DFT results

formula, space group, functional, result, experiment
CsYC2N4, No. 166, r2SCAN+rVV10, calculated density 3.63 g/cm3; ΔE vs. competing phases 96 meV/atom; E_coh per atom 5.74 eV/atom, -
CuAgS, No. 62, DFT-r2SCAN, calculated density 6.33 g/cm3; ΔE vs. competing phases 17 meV/atom; E_coh per atom 3.42 eV/atom, "CuAgS (stromeyerite, Cmcm): density = 6.26 g/cm³ (from X-ray cell)"
AgCs2AsSe4, No. 70, DFT-PBE, calculated density 4.16 g/cm3; ΔE vs. competing phases 14 meV/atom; E_coh per atom 2.79 eV/atom, -
CrMoO4, P-421m, DFT-r2SCAN, calculated density 5.56 g/cm3; E_coh per atom 5.64 eV/atom, -